First-principles data

Q: What does r²SCAN+rVV10 with HSE06 band edges give for the cubic BP (110)/cubic ScNiBi (110) heterojunction?
A: The valence-band offset (BP minus ScNiBi) is -0.50 eV and the conduction-band offset (BP minus ScNiBi) is 1.25 eV.